| formula | case | method | remark | electron affinity (from the bulk band edge, face with the lower vacuum level) [eV] |
|---|---|---|---|---|
| free-standing (100) slab of tetragonal (P42/nmc) Hf$_{0.5}$Zr$_{0.5}$O$_2$ with 8 cation layers | indexed with a = 3.6 Å, b = 3.6 Å, c = 5.2 Å, Hf and Zr on alternating planes, each surface with 3 × (2 F in place of one O) per 37 Å² | r²SCAN+rVV10 | not checked against measurements; it may have no barrier to the lower form; only metastable; the k-mesh can miss a band edge | 5.09 |